First-principles data

According to DD-RSH-CAM, Li on Mg's site in MgCdGe2As4 [I-4] has a (0/1-) level relative to the valence band maximum of 0.02 eV and a (0/1-) level's depth below the conduction band minimum of 1.22 eV.
At the r²SCAN level, SrB5O7F3 [Cmc21] (at 600 K) shows a 50% quantile of the κL-weighted phonon frequency distribution for a 100 nm grain size of 90 cm⁻¹.
At the HSE06 + spin-orbit coupling level, free holes in orthorhombic Ca₂PdF₆ [#64] (remark: The holes are so heavy that they may hop rather than move in bands, which the calculation assumes) shows a (PF/τ)_max (300 K) of 1.8 ×10¹⁰ W/(m K² s).
According to r²SCAN+U shifted to the HSE06 gap, tetragonal Fe₂PaWO₈ [#119] has a calculated E_onset − Eg of 0.54 eV, a direct absorption coefficient at 589 nm of 3.7 per μm and a maximum theoretical PV efficiency for a 0.5-micrometer-thick absorber (direct absorption only) of 14.9 %.
At the r²SCAN level, the 193Ir Mössbauer spectrum of Sc3Rh2IrSn3 [P-62m] shows a quadrupole splitting ΔEQ of Ir of 3.84 mm/s, a Vzz at the Ir nucleus of 24.9 ×10²¹ V/m² and a quadrupole asymmetry parameter for iridium of 0.00.
At the HSE level, a disordered solid solution of Cd₀.₃₅Zn₀.₆₅SnAs₂ [#122] shows a calculated fundamental gap including spin–orbit effects of 0.49 eV and a calculated bowing constant of the band gap of 0.11 eV.
At the r²SCAN + spin-orbit coupling level, tetragonal Ta₂FeIr₉ [#123] shows an orbital contribution to the Ta magnetic moment with spins oriented along the c axis of -0.008 Bohr magnetons.
According to r²SCAN+rVV10, BaPtSb [I41md] has a Vzz at the Pt nucleus of 31.0 ×10²¹ V/m² and a quadrupole asymmetry parameter for platinum of 0.04.
According to r²SCAN, tetragonal Sc₂IrSn [#123] has a Vzz at the Ir nucleus of 3.16 ×10²¹ V/m² and a quadrupole asymmetry parameter for iridium of 0.00.
At the r²SCAN level, tetragonal Ta₄NiPt [#124] shows a Vzz at the Pt nucleus of -12.6 ×10²¹ V/m² and a quadrupole asymmetry parameter for platinum of 0.00.
At the r²SCAN level, orthorhombic CaY₂Pt [#63] shows a Vzz at the Pt nucleus of 19.4 ×10²¹ V/m² and a quadrupole asymmetry parameter for platinum of 0.01.
According to r²SCAN, the 197Au Mössbauer spectrum of NiAuIn4 [P4/mmm] has a quadrupole splitting ΔEQ of Au of -0.34 mm/s, a Vzz at the Au nucleus of -3.19 ×10²¹ V/m² and a quadrupole asymmetry parameter for gold of 0.00.
At the r²SCAN level, recoil-free γ-ray resonance absorption by iridium-193 in tetragonal Fe₃Ir₂Pd [#123] shows a quadrupole splitting ΔEQ of Ir of 1.38 mm/s, a Vzz at the Ir nucleus of 8.94 ×10²¹ V/m² and a quadrupole asymmetry parameter for iridium of 0.00.
At the HSE06 + spin-orbit coupling level, electrons in ScRhSi2 [Pnma] shows a thermopower at 900 K for a doping level of 1e+18 cm⁻³ of 7 uV/K, a thermopower at 900 K for a doping level of 1e+19 cm⁻³ of 7 uV/K and a thermopower at 900 K for a doping level of 1e+20 cm⁻³ of 7 uV/K.
At the r²SCAN level, monoclinic Y₅Ru₂O₁₂ [#12] shows an yttrium 4d occupation number per atom of 1.1, an occupied Y 4d band center relative to the valence band maximum of -2.95 eV, a ruthenium 4d occupation number per atom of 5.7, an occupied Ru 4d band center relative to the valence band maximum of -3.84 eV, an oxygen 2p occupation number per atom of 4.9 and an occupied O 2p band center relative to the valence band maximum of -2.79 eV.
According to r²SCAN, hexagonal NiPdAs [#189] has a real part of the relative permittivity at 633 nm of 0.47.
According to r²SCAN+rVV10, RbUS2 [R-3m] has a Vzz at the Rb nucleus of -5.98 ×10²¹ V/m², a quadrupole asymmetry parameter for rubidium of 0.00, a Rb quadrupolar coupling constant CQ (absolute value) of 19.3 MHz, a highest zero-field quadrupole resonance frequency of the Rb nuclei of 9.66 MHz, a Vzz at the S nucleus of 0.15 ×10²¹ V/m² and a quadrupole asymmetry parameter for sulfur of 0.00.
At the HSE level, the point defect V_{O} in melt-quenched amorphous Si₀.₄N₀.₄O₀.₂ (remark: this method missed its lab check in oxides; a learned potential made the glass; only 4 of 12 sites gave a value) shows a 1σ site-to-site variation in the vertical trap level above EV, charge state change -2 to -1 of 0.20 eV.
According to r²SCAN, a-Si₂₀Ta₂₅Zr₅₅ (remark: a learned potential made the glass; the density missed its lab check) has a mean coordination by solid-angle shells of 12.040 and a mean bond length by solid-angle shells of 3.059 Å.
According to r²SCAN, orthorhombic YMnIr [#74] has a Vzz at the Ir nucleus of -23.2 ×10²¹ V/m², a quadrupole asymmetry parameter for iridium of 0.19, an Ir quadrupolar coupling constant CQ (absolute value) of 458 MHz and a highest zero-field quadrupole resonance frequency of the Ir nuclei of 230 MHz.
At the r²SCAN+U level, rhombohedral SrNi₂TeO₆ [#146] shows a root mean square atomic displacement (Sr, ⊥ c, 298 K) of 0.079 angstrom, a u_rms,∥c(Ni, 298 K) of 0.073 angstrom, a root mean square atomic displacement (Ni, ⊥ c, 298 K) of 0.072 angstrom, a u_rms,∥c(Te, 298 K) of 0.062 angstrom and a root mean square atomic displacement (Te, ⊥ c, 298 K) of 0.053 angstrom.
According to r²SCAN + spin-orbit coupling, orthorhombic Cs₂MnS₂ [#72] has a m_orb(Mn) for M ∥ b of 0.006 Bohr magnetons and a m_orb(Mn) for M ∥ a of 0.006 Bohr magnetons.
According to r²SCAN, orthorhombic Co₂Rh₃Pt₂ [#65] has a Vzz at the Pt nucleus of -5.36 ×10²¹ V/m² and a quadrupole asymmetry parameter for platinum of 0.84.
According to r²SCAN + spin-orbit coupling, Nb7Co6 [R-3m] has an anisotropy constant K of 0.46 MJ/m³ and a magnetocrystalline anisotropy energy of 0.089 meV per magnetic atom.
At the r²SCAN level, CuF3 [Im-3] (at 300 K) shows a 100 × τ_4ph⁻¹/τ_total⁻¹ for heat-carrying modes of 8 and a wave-like tunneling share of κL in percent of 7.
At the r²SCAN level, recoil-free γ-ray resonance absorption by iridium-193 in tetragonal La₂IrGa₁₀ [#139] shows a quadrupole splitting ΔEQ of Ir of 0.83 mm/s, a Vzz at the Ir nucleus of 5.39 ×10²¹ V/m² and a quadrupole asymmetry parameter for iridium of 0.00.
According to r²SCAN+rVV10 with HSE06 band edges, the point defect N_{O} in tetragonal Ba₂OTe [#129] (at the allowed chemical potentials that minimize its formation energy) has a formation energy in the 0 charge state with the Fermi level at the valence band maximum of 1.14 eV.
At the r²SCAN+rVV10 level, orthorhombic Ca₅Ge₂Sb₂ [#64] shows a N(EF) including spin-orbit coupling of 0.22 per eV per atom.
At the r²SCAN with HSE06 band edges level, the point defect W_{Ta} in monoclinic Sr₂NdTaO₆ [#14] (at the allowed chemical potentials that minimize its formation energy) (remark: further charges may be stable) shows a formation energy with the Fermi level at midgap of -0.55 eV.
According to r²SCAN + spin-orbit coupling, tetragonal TiMn₂Ga₄ [#139] has an anisotropy constant K of -0.74 MJ/m³ and a magnetocrystalline anisotropy energy of -0.24 meV per magnetic atom.
At the HSE06 + spin-orbit coupling level, FeTiTe [F-43m] shows an intrinsic σ/τ at 900 K of 0.00014 ×10¹⁸ per Ω m s.
At the r²SCAN level, Ti8Nb [I4/mmm] shows an electron population outside the atomic regions per formula unit of 0.52.